Computed values

PBEsol ΔSCF on r2SCAN+rVV10 geometries gives a surface O atom (bonded to 4 La; 0.9 Å below the adsorbate-free surface's top heavy atom) beside reacted SiMe3Cl (split into C3H9Si (on O) and Cl (on La)) on adsorbate-free hexagonal La2O3(0001) (surface concentration Γ = 0.83 nm⁻²) (remark: its lab check passed, but had no case like this; other products may be lower; a little less sure, as it converged slowly) an E_B(O 1s) (adsorbate-free surface E_vac = 0, calibrated to one experimental line) of 533.33 eV.

r2SCAN ΔSCF on r2SCAN+rVV10 geometries gives a surface O atom (bonded to 2 Ga, and to Ga of the adsorbate; 1.8 Å below the adsorbate-free surface's top heavy atom) beside the adsorbed product of the step O-GaEt2* + N2O → O-GaEt(OEt)* + N2 (earlier: GaEt3 binds at O-H and loses Et as C2H6) on OH-terminated β-Ga2O3(010) with 5.8 terminal and 5.8 bridging hydroxyls per nm² (surface concentration Γ = 0.73 nm⁻²) (remark: its lab check passed, but had no case like this; the product may have lower forms) an E_B(O 1s) (adsorbate-free surface E_vac = 0, calibrated to one experimental line) of 536.20 eV, an O 1s core-level shift with respect to the substrate line of 0.46 eV, an initial-state term of ΔE_B(O 1s) relative to the substrate line of 0.37 eV and a final-state (screening) contribution to the O 1s binding energy shift from the substrate line of 0.09 eV.

PBEsol ΔSCF on r2SCAN+rVV10 geometries gives a surface O atom (bonded to 3 Hf; 3.9 Å below the adsorbate-free surface's top heavy atom) beside intact adsorbed Ta(NMe2)5 on OH-terminated amorphous HfO2 (6.7 OH nm⁻²) (surface concentration Γ = 0.84 nm⁻²) (remark: its lab check passed, but had no case like this; one small patch, and a learned potential made the glass; a bond of the surface opens) an E_B(O 1s) (adsorbate-free surface E_vac = 0, calibrated to one experimental line) of 534.39 eV and an O 1s core-level shift with respect to the substrate line of -0.12 eV.

PBEsol ΔSCF on r2SCAN+rVV10 geometries predicts that an O atom (bonded to C; one of 4 alike) of intact adsorbed Mo(CO)6 on bare Cu(100) (coverage 0.99 per nm²) (remark: its lab check passed, but had no case like this; at best metastable, as a reacted form is lower) has an O 1s core-level binding energy relative to E_F (calibrated against one experimental peak) of 532.74 eV.

PBEsol ΔSCF on r2SCAN+rVV10 geometries predicts that a surface O atom (bonded to H and Zn, and to Al of the adsorbate; 0.2 Å above the adsorbate-free surface's top heavy atom) beside the adsorbed product of the step O-H* + AlMe2(OiPr) → O-AlMe(OiPr)* + CH4 on wurtzite ZnO(10-10) hydroxylated to 3.0 terminal and 3.0 bridging OH plus 3.0 adsorbed H2O per nm² (surface concentration Γ = 0.75 nm⁻²) (remark: its lab check passed, but had no case like this; the product may have lower forms) has an E_B(O 1s) (adsorbate-free surface E_vac = 0, calibrated to one experimental line) of 537.20 eV and an O 1s core-level shift with respect to the substrate line of 2.15 eV.

PBEsol ΔSCF on r2SCAN+rVV10 geometries predicts that an O atom (in C6H17HfN2O; bonded to H and Hf) of the adsorbed product of the step O-Hf(NEtMe)3* + H2O → O-Hf(NEtMe)2(OH)* + HNEtMe (earlier: Hf(NEtMe)4 binds at O-H and loses NEtMe as HNEtMe) on OH-terminated amorphous InGaZnO4 (6.9 OH nm⁻²) (surface concentration Γ = 0.86 nm⁻²) (remark: its lab check passed, but had no case like this; one small patch, and a learned potential made the glass; the surface is metastable, as it has a lower form; the product may have lower forms) has an E_B(O 1s) (adsorbate-free surface E_vac = 0, calibrated to one experimental line) of 535.96 eV and an O 1s core-level shift with respect to the substrate line of 1.31 eV.

HSE06 ΔSCF on r2SCAN+rVV10 geometries gives a surface O atom (bonded to H and Si, and to Al of the adsorbate; donating an H bond to Cl; 0.3 Å above the adsorbate-free surface's top heavy atom) beside intact adsorbed [AlMe2Cl]2 on α-cristobalite SiO2(101) surface with 4.9 single silanol groups per nm² (surface concentration Γ = 0.61 nm⁻²) (remark: its lab check passed, but had no case like this; partly dissociated, with a bond stretched by over 18%) an E_B(O 1s) (adsorbate-free surface E_vac = 0, calibrated to one experimental line) of 539.35 eV and an O 1s core-level shift with respect to the substrate line of 1.39 eV.

r2SCAN ΔSCF predicts that an O atom (bonded to 2 Ta at 1.90 to 2.05 Å with an angle of 130°; 1.8 Å from the defect's centre; 3.2 Å into the amorphous Ta2O5 from the electrode's outer plane) at an O vacancy (1.9 Å into the amorphous Ta2O5 from the electrode's outer plane) in a stack of TiN(001)–amorphous Ta2O5–TiN(001) junction with O added at an areal density of 5.2 nm⁻² (remark: atoms' shifts narrowly missed their lab check; one small model of the interface; a lower structure may be missing; the oxide's binding energies are probably too high) has an O 1s BE (vs. E_F, calibrated to one measured line) of 530.16 eV.

RPBE ΔSCF on r2SCAN+rVV10 geometries predicts that an O atom (in C11H10Co2O5; bonded to C, and to W of the surface; one of 2 alike) of the adsorbed product of the step CCTBA → CO* + C11H10Co2O5* (CCTBA dissociates at its Co-C bond) on adsorbate-free W(110) (surface concentration Γ = 0.88 nm⁻²) (remark: its lab check passed, but had no case like this; the product may have lower forms) has an O 1s core-level binding energy relative to E_F (calibrated against one experimental peak) of 530.82 eV.

HSE06 ΔSCF on r2SCAN+rVV10 geometries gives a surface O atom (bonded to 3 Zr, and to Si of the adsorbate; 0.6 Å below the adsorbate-free surface's top heavy atom) beside intact adsorbed SiH3(NiPr2) on bare, unpassivated (-111) surface of the monoclinic polymorph of ZrO2 (surface concentration Γ = 0.75 nm⁻²) (remark: its lab check passed, but had no case like this) an E_B(O 1s) (adsorbate-free surface E_vac = 0, calibrated to one experimental line) of 535.96 eV and an O 1s core-level shift with respect to the substrate line of 0.78 eV.

PBEsol ΔSCF on r2SCAN+rVV10 geometries predicts that an O atom (bonded to H and C) of intact adsorbed HCOOH on clean GaAs(110) (surface concentration Γ = 0.74 nm⁻²) (remark: its lab check passed, but had no case like this; less sure, as electrons probably drifted into a level that the hole pulls down) has an E_B(O 1s) (adsorbate-free surface E_vac = 0, calibrated to one experimental line) of 538.99 eV.

LAK ΔSCF on r2SCAN geometries predicts that an O atom (bonded to 2 Zr at 1.99 to 2.15 Å and 1 Ti at 2.09 Å; 3.0 Å from the defect's centre; 1.9 Å into the orthorhombic Hf0.5Zr0.5O2 from the electrode's outer plane that the polarization points towards) at interstitial H (1.8 Å into the orthorhombic Hf0.5Zr0.5O2 from the electrode's outer plane that the polarization points towards) in a stack of orthorhombic Hf0.5Zr0.5O2 sandwiched between two TiN(111) electrodes (remark: atoms' shifts narrowly missed their lab check; one small model of the interface; the stack's own moments are left out; the oxide's binding energies are probably too high) has an O 1s BE (vs. E_F, calibrated to one measured line) of 530.48 eV.

r2SCAN ΔSCF on r2SCAN+rVV10 geometries gives a surface O atom (bonded to H and 2 Ti; 1.1 Å below the adsorbate-free surface's top heavy atom) beside the adsorbed product of the step O-TiCl3* + H2O → O-TiCl2(OH)* + HCl (earlier: TiCl4 binds at O-H and loses Cl as HCl) on surface-hydroxylated anatase TiO2(001) (4.7 OH_t/nm²) (surface concentration Γ = 0.78 nm⁻²) (remark: its lab check passed, but had no case like this; the real surface's full reconstruction is left out; the product may have lower forms) an E_B(O 1s) (adsorbate-free surface E_vac = 0, calibrated to one experimental line) of 537.18 eV, an O 1s core-level shift with respect to the substrate line of 1.53 eV, an initial-state term of ΔE_B(O 1s) relative to the substrate line of 0.34 eV and a final-state (screening) contribution to the O 1s binding energy shift from the substrate line of 1.19 eV.

HSE06 ΔSCF on r2SCAN+rVV10 geometries predicts that a surface O atom (bonded to H and 2 Al, and to Al of the adsorbate; 0.1 Å above the adsorbate-free surface's top heavy atom) beside the adsorbed product of the step O-H* + O-AlEt2* → (O)2AlEt* + C2H6 (earlier: AlEt3 monomer binds at O-H and loses Et as C2H6) on hydroxyl-terminated α-Al2O3(0001) at a bridging OH coverage of 15.3 nm⁻² (surface concentration Γ = 0.73 nm⁻²) (remark: its lab check passed, but had no case like this; the product may have lower forms) has an E_B(O 1s) (adsorbate-free surface E_vac = 0, calibrated to one experimental line) of 537.13 eV and an O 1s core-level shift with respect to the substrate line of 2.97 eV.

RPBE ΔSCF on r2SCAN+rVV10 geometries gives an O atom (bonded to 2 Ta of the surface) of adsorbed atomic O on bare cubic TaN(100), distorted (coverage 0.65 per nm²) (remark: its lab check passed, but had no case like this; the thin slab distorts; the surface is metastable, as it has a lower form; a lower magnetic state wasn't used; the slab is probably too thin, so it may be 0.4 eV off; a bond of the surface opens) an O 1s core-level binding energy relative to E_F (calibrated against one experimental peak) of 530.42 eV.

r2SCAN ΔSCF on r2SCAN+rVV10 geometries gives an O atom (bonded to 3 Mo of the surface; one of 2 alike) of reacted SO2 (split into 2 × O (on Mo) and S (on Mo)) on adsorbate-free Mo(110) (surface concentration Γ = 0.89 nm⁻²) (remark: other products may be lower) an O 1s core-level binding energy relative to E_F (calibrated against one experimental peak) of 530.18 eV.

PBEsol ΔSCF on r2SCAN+rVV10 geometries predicts that an O atom (bonded to Mo, and to Al of the surface; one of 2 alike) of intact adsorbed MoO2Cl2 on AlN(0001) with a 3:4 ratio of adsorbed F to top-layer Al (surface concentration Γ = 1.00 nm⁻²) (remark: its lab check passed, but had no case like this; the slab has an unscreened polarization field; the slab's own field lowers the top's lines by roughly 0.55 eV against the substrate's; a bond of the surface opens) has an E_B(O 1s) (adsorbate-free surface E_vac = 0, calibrated to one experimental line) of 538.65 eV.

r2SCAN ΔSCF gives an O atom (bonded to 1 Si at 1.71 Å and 2 Al at 2.00 Å; bonded to the added Si; 3.8 Å into the amorphous Al2O3 from the electrode's outer plane) at Si on Al's site (2.2 Å into the amorphous Al2O3 from the electrode's outer plane) in a stack of TiN(001)–amorphous Al2O3–TiN(001) junction with O added at an areal density of 5.2 nm⁻² (remark: atoms' shifts narrowly missed their lab check; one small model of the interface; the stack has a lower, rebuilt form; the oxide's binding energies are probably too high) an O 1s BE (vs. E_F, calibrated to one measured line) of 530.71 eV.

PBEsol ΔSCF on r2SCAN+rVV10 geometries gives an O atom (bonded to C and Si, and to Ti of the surface) of intact adsorbed SiMe3(OMe) on bare TiSi2 (001) substrate (C54 phase) (surface concentration Γ = 0.64 nm⁻²) (remark: its lab check passed, but had no case like this; the thin slab distorts; the surface is metastable, as it has a lower form; at best metastable, as a reacted form is lower; a bond of the surface opens) an O 1s core-level binding energy relative to E_F (calibrated against one experimental peak) of 533.63 eV.

r2SCAN ΔSCF on r2SCAN+rVV10 geometries predicts that a surface O atom (bonded to 3 Cu, and to Si of the adsorbate; 0.1 Å above the adsorbate-free surface's top heavy atom) beside reacted SiH2I2 (split into H2ISi (on Cu and O) and I (on Cu)) on clean Cu2O(111) (surface concentration Γ = 0.81 nm⁻²) (remark: its lab check passed, but had no case like this; another termination may be more stable; the surface is metastable, as it has a lower form; includes a rearrangement of the slab; other products may be lower) has an E_B(O 1s) (adsorbate-free surface E_vac = 0, calibrated to one experimental line) of 537.12 eV, an O 1s core-level shift with respect to the substrate line of 1.39 eV, an initial-state term of ΔE_B(O 1s) relative to the substrate line of 0.67 eV and a final-state (screening) contribution to the O 1s binding energy shift from the substrate line of 0.72 eV.

HSE06 ΔSCF on r2SCAN+rVV10 geometries gives an O atom (in HO2; bonded to O, and to Sn of the surface; accepting an H bond from O) of the adsorbed product of the step OH* + H2O2 → OOH* + H2O on hydroxylated rutile SnO2(110), with 4.7 terminal OH and 4.7 bridging OH per nm² (coverage 0.78 per nm²) (remark: its lab check passed, but had no case like this; the product may have lower forms) an E_B(O 1s) (adsorbate-free surface E_vac = 0, calibrated to one experimental line) of 537.37 eV and an O 1s core-level shift with respect to the substrate line of 1.34 eV.

LAK ΔSCF on r2SCAN geometries gives an O atom (bonded to 4 Al at 1.83 to 2.09 Å; 4.0 Å from the defect's centre; 3.8 Å into the amorphous Al2O3 from the electrode's outer plane) at an O vacancy (3.8 Å into the amorphous Al2O3 from the electrode's outer plane) in a stack of amorphous Al2O3 sandwiched between W(110) electrodes with 6.2 additional O atoms/nm² (remark: atoms' shifts narrowly missed their lab check; one small model of the interface; the stack has a lower, rebuilt form; includes a wider rearrangement of the stack; a lower structure may be missing; the oxide's binding energies are probably too high) an O 1s BE (vs. E_F, calibrated to one measured line) of 532.65 eV.

PBEsol ΔSCF on r2SCAN+rVV10 geometries predicts that an O atom (bonded to 2 O, and to Ti of the surface) of intact adsorbed O3 on TiN(111), with a full layer of NH in the places of the next N (coverage 1.08 per nm²) (remark: its lab check passed, but had no case like this; an idealized termination; at best metastable, as a reacted form is lower; a bond of the surface opens) has an O 1s core-level binding energy relative to E_F (calibrated against one experimental peak) of 534.12 eV.

HSE06 ΔSCF on r2SCAN+rVV10 geometries predicts that a surface O atom (bonded to H and Ga; accepting an H bond from O, donating an H bond to Cl; 0.1 Å below the adsorbate-free surface's top heavy atom) beside the adsorbed product of the step O-H* + Si2Cl6 → O-Si(SiCl3)Cl2* + HCl (SiCl3 = trichlorosilyl) on GaN(0001) with 0.75 ML OH and 0.25 ML H2O together capping every top Ga atom (surface concentration Γ = 0.95 nm⁻²) (remark: its lab check passed, but had no case like this; the slab has an unscreened polarization field; the surface is metastable, as it has a lower form; the slab's own field lowers the top's lines by roughly 0.2 eV against the substrate's; the product may have lower forms) has an E_B(O 1s) (adsorbate-free surface E_vac = 0, calibrated to one experimental line) of 536.23 eV.